1. scandium rhodium oxide Sc3RhO6 (R3): hybrid DFT (HSE06) theoretical Eg (direct) 3.86 eV
2. InTlBrCl (P21/m): r²SCAN+rVV10 mass per unit volume 5.93 g cm⁻³, energy relative to competing phases 14 meV atom⁻¹, atomisation energy per atom 2.92 eV atom⁻¹